DFT results

According to DD-RSH-CAM, Ti(i) in ZrHfO4 (No. 65) has a nearest-neighbour Ti–O distance, charge state +4 of 1.86 Å, a nearest-neighbour Ti–O distance, charge state +3 of 1.91 Å, a nearest-neighbour Ti–O distance, charge state +2 of 1.96 Å, a nearest-neighbour Ti–O distance, charge state +1 of 2.05 Å, a nearest-neighbour Ti–O distance, charge state -1 of 2.12 Å and a nearest-neighbour Ti–O distance, charge state -2 of 2.13 Å.

At the harmonic transition-state theory on r2SCAN+rVV10//rev-vdW-DF2 level, the carbon-depositing step CCN* → CN* + C* on silicon-terminated TaSi2(10-12) (remark: the same calculation in rev-vdW-DF2 missed its lab check on barriers; the surface itself rearranges) shows a log10 kf(200 °C) in s⁻¹ of -2.9, a log10 kf(300 °C) in s⁻¹ of -0.1, a log10 kf(400 °C) in s⁻¹ of 1.8 and a log10(k_rev/s⁻¹) at 300 °C, per site at unit coverages of 6.3.

At the optB88-vdW//rev-vdW-DF2 level, the MoBr* + H* → Mo* + HBr* step on the Si-terminated (110) facet of Mo5Si3 (remark: the same calculation in rev-vdW-DF2 missed its lab check; the saddle is mainly another motion than the bond's breaking) shows an activation energy relative to the separately adsorbed reactants of 2.55 eV.

At the PBE0-D3(BJ)//ωB97X-D3(BJ) level, the gas-phase reaction e + MoBr(CO)3 → Mo(CO)3 + Br⁺ + 2e (remark: not checked against measurements) shows a thermodynamic threshold (T = 0 K) of 14.80 eV.

At the PW6B95-D3(BJ)//ωB97X-D3(BJ) level, gas-phase ligand exchange between MoF6 and SiH2I2 to form MoF5I and SiH2FI (remark: not checked against measurements) shows an enthalpy of reaction at 298 K of -24.2 kJ mol⁻¹.

At the r²SCAN level, AlNi (No. 221) (sheared along [-1-11] on (123), cell otherwise free to relax) shows a strain energy at 1.4% shear strain of 0.4 meV/atom, a strain energy at 3.5% shear strain of 2.2 meV/atom, a strain energy at 7% shear strain of 8.2 meV/atom, a strain energy at 10.5% shear strain of 17.4 meV/atom, a strain energy at 14% shear strain of 29.0 meV/atom and a strain energy at 17.5% shear strain of 42.2 meV/atom.

At the PBEsol+SOC + Landauer transport level, the (201)[010] symmetric tilt GB in C11b-structure WSi2 (remark: the same calculation in r2SCAN missed its lab check on pure metals' clean boundaries; a lower structure may exist; sensitive to the cell, as the crystal has few channels) shows a resistance-area product of 5.83 fΩ m², an electron reflection coefficient R (mean) of 44.9 % and a Landauer–Büttiker conductance per unit area of 0.07699 ×10¹⁵ S/m².

According to HSE06, a regular Hf-O bond near the interface of HfO2/nitrided SiO2 on Si(001) (1.1 Å into the amorphous SiO2 from interface 2, the first interface of SiO2 with HfO2, total charge 0, reaction: Hf-O + H2O → Hf-OH + H-O) (remark: one path at one site in one model; not checked against measurements) has a ΔEIS vs. neutral site + H2O(g) of -0.15 eV.

At the ωB97M-V//PBE0-D3(BJ) level, the gas-phase reaction Mo(NEtMe)5 → Mo(NHMe)(NEtMe)4 + C2H4 (remark: not checked against measurements) shows a one-step enthalpic barrier at 298 K of 270.1 kJ mol⁻¹, an activation Gibbs energy ΔG‡ at 298 K and 1 bar for a single step of 276 kJ mol⁻¹, an activation Gibbs energy ΔG‡ at 500 K and 1 bar for a single step of 278 kJ mol⁻¹ and an activation Gibbs energy ΔG‡ at 700 K and 1 bar for a single step of 281 kJ mol⁻¹.

According to HSE06-D3//r2SCAN+rVV10, ZrCp(NMe2)3 adsorbed on Si(100)-(2×1), with one NH2 and one H on each dimer, and every NH2 on the same side of the row (coverage 0.85 per nm², intact) (remark: not checked against measurements) has an adsorption energy, negative when adsorption is favourable of -0.82 eV.

According to r²SCAN, a Zn atom (bonded to 4 O; 3.90 Å from the defect) at an O vacancy (charge 0; the missing O was bonded to 1 In, 1 Ga and 2 Zn; nearest metals Ga at 1.5 Å, In at 1.9 Å, Zn at 2.2 Å, Zn at 2.5 Å and In at 3.5 Å) in amorphous InGaZnO4 cooled from the melt at 270 K/ps (remark: not checked against measurements; a learned potential made the glass; with the core hole its sign may differ) has a Zn 1s binding energy shift in the initial-state approximation, relative to the Zn mean in the pristine film of 0.15 eV and a ΔEB(Zn 1s, initial state) with respect to the same site in the defect-free cell of 0.13 eV.

According to r²SCAN, an In atom (bonded to 5 O; 3.87 Å from the defect) at an O vacancy (charge 0; the missing O was bonded to 4 In; nearest metals In at 2.2 Å, In at 2.2 Å, In at 2.4 Å, In at 2.4 Å and In at 3.1 Å) in amorphous InGaZnO_x (In/Ga/Zn molar ratio 4/2/3) (remark: such values missed their lab check, which had only other elements; a learned potential made the glass) has a ¹¹⁵In nuclear quadrupole coupling constant (C_Q) of 257 MHz and a ηQ of 0.40.

According to transition-state theory on r2SCAN+rVV10, the reaction Cl* + H* → HCl(g) (recombinative desorption) at two top atoms that surface each other across a trough (Si-Cl and Ge-H) on otherwise H-terminated Si(110) (A = 1.25 nm² per surface cell) (remark: this method missed its lab check on barriers; the products lie above the transition state) has a log k (base 10, s⁻¹), 400 °C of -5.7, a log k (base 10, s⁻¹), 600 °C of -1.2, a log k (base 10, s⁻¹), 800 °C of 1.7 and a log k (base 10, s⁻¹), 1000 °C of 3.7.

According to ωB97X-D3(BJ), gaseous InMe2(SiCl3) (name: dimethyl(trichlorosilyl)indium) has a zero-point vibrational energy (ZPVE) of 2.099 eV.

At the HSE06 on r2SCAN geometries level, a Zn atom (bonded to 4 O at 1.92 to 2.15 Å) in amorphous InGaZnO_x (In/Ga/Zn molar ratio 1/1/2) (pristine structure from quench run 6) (remark: such values missed their lab check; a learned potential made the glass) shows a nuclear quadrupole coupling constant C_Q of ⁶⁷Zn of -23.9 MHz.

According to RPBE on rescaled r2SCAN geometries, an unsupported 1.75-nm-thick nanosheet with (0001) faces, made of MoP (No. 187) (11 atomic planes, Mo termination on each side, ordered F adsorption on the top surface at 5.5 atoms nm⁻²) (remark: not checked against measurements) has a fluorine adsorption energy ΔE_ads per adatom (referenced to ½ F2, negative if favorable, without zero-point correction) of -3.74 eV.